Computed values

crystal  system  theory  mean bond length of Zr (inside a domain) [Å]  mean bond length of Zr (at the wall) [Å]  mean bond length of Zr (at the moving wall's transition state) [Å]
the 180° domain wall on (010) in polar orthorhombic (Pca21) ZrO2  with the tetragonal pattern kept and the polar layers shifted by half a cell, strained across the polar axis by -3% along a and 0% along b  r²SCAN+rVV10  2.146  2.217  2.216